Simulation summary

At the r2SCAN level, Np2PbRb3O9 (#164) shows an unsigned on-site spin magnetic moment (Np, w/ SOC) of 1.10 μ_B.

According to r2SCAN, NbHfSc (#129) has an unsigned on-site spin magnetic moment (Hf, w/ SOC) of 0.19 μ_B and a spin contribution to the total magnetic moment with SOC of 0.22 μB per formula unit.